First-principles data

formula, symmetry, method, result
Bi₅S₇, "C2/m, monoclinic", r2SCAN meta-GGA, formation enthalpy -0.35 eV/atom
K4MnCl6, R-3c, Boltzmann equation in r2SCAN, "off-diagonal fraction κ_OD/κ_L at 300 K (BTE, r2SCAN) 41.00 %; average frequency-normalised phonon linewidth at 300 K (Boltzmann transport, r2SCAN) 6.70 %"